Calculated properties

Crystal; System; Method; Remark; ΔQ relative to Zr self-diffusion (ΔEm − Eb, vacancy mechanism, Eb > 0 for attraction) [eV]
substitutional Ge on the Zr site in amorphous Ni50Zr50; mean over sites; PBEsol on r2SCAN geometries; "the same calculation in r2SCAN missed its lab check; a learned potential made the glass; some hops differ from the host atom's; only 1 site gave a value; sites were chosen for an easy hop of the host's atom"; 0.10